[rVV10] MnPt₂PdCo₂ (space group P4mm): mL (most magnetic element) = 0.014 Bohr magnetons, Poisson's ratio from the Hill-averaged bulk and shear moduli = 0.309, polycrystalline longitudinal elastic wave velocity vl = 4.260 km s⁻¹, transverse acoustic velocity vT in polycrystalline form = 2.241 km s⁻¹, θD from elastic constants = 310.0 K
[rVV10] Mn3FeNi4 (space group P4/mmm): mL (most magnetic element) = 0.014 Bohr magnetons, Poisson's ratio from the Hill-averaged bulk and shear moduli = 0.330, polycrystalline longitudinal elastic wave velocity vl = 5.634 km s⁻¹, transverse acoustic velocity vT in polycrystalline form = 2.839 km s⁻¹, θD from elastic constants = 410.8 K
[DFT-LDA] Co₂NiCu (space group P4mm): mL (most magnetic element) = 0.069 Bohr magnetons
[DFT-LDA] Co₂PtPd (space group P4/mmm): mL (most magnetic element) = 0.099 Bohr magnetons, Poisson's ratio from the Hill-averaged bulk and shear moduli = 0.290, polycrystalline longitudinal elastic wave velocity vl = 5.470 km s⁻¹, transverse acoustic velocity vT in polycrystalline form = 2.974 km s⁻¹, θD from elastic constants = 425.8 K
[DFT-LDA] TaMn2Ga (space group P4/mmm): mL (most magnetic element) = 0.050 Bohr magnetons
[DFT-LDA] MnCoIn (space group I4mm): mL (most magnetic element) = 0.022 Bohr magnetons
[DFT (PBEsol)] Ni, +1.5% biaxial strain in the (110) plane, other dimensions held: mL (most magnetic element) = 0.048 Bohr magnetons, energy difference ΔE with respect to the unstrained lattice = 7.101 meV/atom, direction-averaged in-plane stress σip (positive for tension) = 7.323 GPa
[r2SCAN meta-GGA] CrFe₂Ni₉ (space group P4/mmm) (remark: doubtful): mL (most magnetic element) = 0.051 Bohr magnetons
[DFT-LDA] CoNi2Ga (space group P4/mmm): mL (most magnetic element) = 0.059 Bohr magnetons
[DFT (PBEsol)] MnCoLi₂ (space group P4/mmm): mL (most magnetic element) = 0.020 Bohr magnetons
[DFT-LDA] MnRhCoGe (space group F4̄3m), +2% uniaxial strain along [111], other dimensions held: mL (most magnetic element) = 0.019 Bohr magnetons, energy difference ΔE with respect to the unstrained lattice = 5.369 meV/atom, σ_uniaxial (tensile > 0) = 6.901 GPa
[DFT (PBEsol)] Pd₂FeCo (space group Imm2), on the lattice of Mn2FeCo: mL (most magnetic element) = 0.035 Bohr magnetons
[DFT (PBEsol)] Ti2FeCo (space group P4/mmm), on the lattice of Ti2FeIr: mL (most magnetic element) = 0.034 Bohr magnetons
[DFT-LDA] CoPd3 (space group I4/mmm): mL (most magnetic element) = 0.110 Bohr magnetons
[rVV10] Pt₃Ni₄Cu (space group I4/mmm): mL (most magnetic element) = 0.031 Bohr magnetons, Poisson's ratio from the Hill-averaged bulk and shear moduli = 0.328, polycrystalline longitudinal elastic wave velocity vl = 4.630 km s⁻¹, transverse acoustic velocity vT in polycrystalline form = 2.344 km s⁻¹, θD from elastic constants = 330.3 K
[r2SCAN meta-GGA] Co₂B (space group I4/mcm), +1.2% biaxial strain in the (001) plane (remark: doubtful): mL (most magnetic element) = 0.037 Bohr magnetons, energy difference ΔE with respect to the unstrained lattice = 3.847 meV/atom, direction-averaged in-plane stress σip (positive for tension) = 5.364 GPa